Simulation summary

## CaFeF6 in P-1, No. 2
r2SCAN+U results
formation enthalpy: -2.90 eV/atom

## Rb3Li2ZnF9 in P-3m1, No. 164
r2SCAN results
formation enthalpy: -2.58 eV/atom

## Pd3Al in I4/mcm
r2SCAN results
formation enthalpy: -0.64 eV/atom

## Y2Pd5Ga in I4mm, No. 107
r2SCAN results
formation enthalpy: -0.82 eV/atom

## La4Ir2Ge in I-42d
r2SCAN results
formation enthalpy: -0.77 eV/atom

## Zr2Mn3Al in C2/m, No. 12
r2SCAN results
formation enthalpy: -0.29 eV/atom

## In2NpBr4Cl2 in C2/m, No. 12
r2SCAN+U results
formation enthalpy: -1.38 eV/atom

## Sr3Mg7Sn4 in C2/m, No. 12
r2SCAN results
formation enthalpy: -0.45 eV/atom

## Ca2Pt3AuSn4 in P-4m2, No. 115
r2SCAN results
formation enthalpy: -0.72 eV/atom

## Co2VSe4 in Cm, No. 8
r2SCAN results
formation enthalpy: -0.52 eV/atom

## C13H15NO4S in P21
r2SCAN+rVV10 results
formation enthalpy: -0.26 eV/atom

## ScTe3 in Cmcm
r2SCAN+rVV10 results
formation enthalpy: -0.81 eV/atom